Y-Ir-In compound Y8IrIn3 [P63mc, No. 186], recoil-free γ-ray resonance absorption by iridium-193 | r2SCAN | Ir Mössbauer isomer shift with respect to iridium metal 2.37 mm/s
La-Ir-Zn compound La4IrZn [F-43m, No. 216], recoil-free γ-ray resonance absorption by iridium-193 | r2SCAN | Ir Mössbauer isomer shift with respect to iridium metal 2.86 mm/s
barium titanium iridium oxide (BaTiIrO6) [P312, No. 149], recoil-free γ-ray resonance absorption by iridium-193 | r2SCAN | Ir Mössbauer isomer shift with respect to iridium metal 0.84 mm/s
Ni4IrZn3 [Pmma], 193Ir Mössbauer spectrum | r2SCAN | Ir Mössbauer isomer shift with respect to iridium metal 0.59 mm/s
cesium iridium oxide (CsIrO4) [I41/a, No. 88], recoil-free γ-ray resonance absorption by iridium-193 | r2SCAN | Ir Mössbauer isomer shift with respect to iridium metal 2.38 mm/s
Nb-Rh-Ir compound Nb4Rh3Ir [Pmmm, No. 47], recoil-free γ-ray resonance absorption by iridium-193 | r2SCAN | Ir Mössbauer isomer shift with respect to iridium metal 1.29 mm/s
lanthanum rhodium iridium germanide (La2Rh3IrGe4) [P-4m2, No. 115], recoil-free γ-ray resonance absorption by iridium-193 | r2SCAN | Ir Mössbauer isomer shift with respect to iridium metal -0.45 mm/s
Fe-Rh-Ir compound Fe2Rh5Ir2 [P-1, No. 2], recoil-free γ-ray resonance absorption by iridium-193 | r2SCAN | Ir Mössbauer isomer shift with respect to iridium metal 0.70 mm/s
Y-Sc-Ir compound YScIr [C2/m, No. 12], recoil-free γ-ray resonance absorption by iridium-193 | r2SCAN | Ir Mössbauer isomer shift with respect to iridium metal 2.54 mm/s
TaNb2Ir [P42/mmc], 193Ir Mössbauer spectrum | r2SCAN | Ir Mössbauer isomer shift with respect to iridium metal 1.56 mm/s
Y-Ir-Ga compound YIrGa3 [Pm-3m, No. 221], recoil-free γ-ray resonance absorption by iridium-193 | r2SCAN | Ir Mössbauer isomer shift with respect to iridium metal -0.38 mm/s
Co3IrSe8 [C2/m], 193Ir Mössbauer spectrum | r²SCAN+rVV10 | Ir Mössbauer isomer shift with respect to iridium metal -0.28 mm/s